ZnS (P63mc), -0.8% biaxial strain in the (11-20) plane by DFT (PBEsol) => ΔE vs. the undeformed cell 1.311 meV per atom, average of the two in-plane principal stresses (tension taken as positive) -1.129 GPa